formula	space group	method	remark	enthalpy of mixing ΔH_mix from the R-3m end members Ti₂PS₂ and Ti₂AsS₂ [meV/atom]
monoclinic Ti₄AsPS₄	P2/m, monoclinic	HISS	doubtful: it includes the strain energy of another functional's geometry	1.153